Simulation summary

gaseous Mo(EtCp) (name: (ethylcyclopentadienyl)molybdenum) was studied in r²SCAN-D4//ωB97X-D3(BJ), where its adiabatic electron affinity equals 1.05 eV.
Within ωB97M-V//ωB97X-D3(BJ), gaseous GaMe2(py) (name: dimethyl(pyridine)gallium) (remark: not checked against measurements; a ground state's spin is unsure; spin-contaminated) is found to have an adiabatic electron affinity of 0.39 eV.
gaseous WCp (name: (cyclopentadienyl)tungsten) was studied in r²SCAN-D4//ωB97X-D3(BJ) (remark: a ground state's spin is unsure; a structure keeps a stray imaginary mode), where its adiabatic electron affinity equals 0.79 eV.
gaseous CrO2(OtBu) (name: (tert-butoxo)dioxochromium) was studied in ωB97M-V//ωB97X-D3(BJ) (remark: not checked against measurements), where its adiabatic electron affinity equals 2.71 eV.
Within ωB97M-V//ωB97X-D3(BJ), gaseous Co(vtms)(CO)2 (name: dicarbonyl(vinyltrimethylsilane)cobalt) (remark: not checked against measurements) is found to have an adiabatic electron affinity of 1.30 eV.
gaseous Cr(CO)5(PH3) (name: pentacarbonyl(phosphine)chromium) was studied in r²SCAN-D4//ωB97X-D3(BJ) (remark: not checked against measurements), where its adiabatic electron affinity (the anion is in loosely held pieces) equals 1.05 eV and its anion vertical detachment energy (the anion is in loosely held pieces) equals 2.52 eV.
gaseous SbMe2(OSiMe3) (name: dimethyl(trimethylsiloxo)antimony) was studied in ωB97M-V//ωB97X-D3(BJ) (remark: not checked against measurements; the ion is at best metastable), where its adiabatic electron affinity equals -0.01 eV and its anion vertical detachment energy equals 1.25 eV.
Within ωB97M-V//ωB97X-D3(BJ), gaseous MoCl4(NCMe) (name: (acetonitrile)tetrachloromolybdenum) (remark: not checked against measurements; the ion may have a lower form) is found to have an adiabatic electron affinity of 2.57 eV.
gaseous MoCl4(NiPr2) (name: tetrachloro(diisopropylamido)molybdenum) was studied in ωB97M-V//ωB97X-D3(BJ) (remark: not checked against measurements), where its adiabatic electron affinity equals 3.49 eV.
gaseous MnCp(CO)2(PF3) (name: dicarbonyl(cyclopentadienyl)(trifluorophosphine)manganese) was studied in B2GP-PLYP-D3(BJ)//ωB97X-D3(BJ) (remark: not checked against measurements; the double hybrid and the other functionals disagree; spin-contaminated), where its adiabatic electron affinity equals -0.96 eV and its anion vertical detachment energy equals -0.21 eV.
Within ωB97M-V//ωB97X-D3(BJ), gaseous ScCl2(py) (name: dichloro(pyridine)scandium) (remark: not checked against measurements; a ground state's spin is unsure) is found to have an adiabatic electron affinity of 1.22 eV.